First-principles data

N₂H₄ on ruthenium(101̄5) with a Me-amd precoverage of 2.4 per nm², 1.69 nm² cell, Me-amd: N,N'-dimethylacetamidinate | rev-vdW-DF2 | shortest N-Ru distance (adsorbate N, surface Ru) 2.18 Å | intra-adsorbate N–H bond length 1.03 Å | internal N-N bond length of the adsorbate 1.48 Å